Task: estimate the r²SCAN result for RhZn$_2$Ga in P6$_3$/mmc.
Answer: ΔH$_f$ -0.37 eV atom⁻¹

Task: estimate the LAK result for W$_2$TaMo$_3$ in P2/m (constrained to the Ti$_2$TaMo$_3$ lattice).
Answer: average DOS within approximately ±0.2 eV of the Fermi level 0.383 states/eV per atom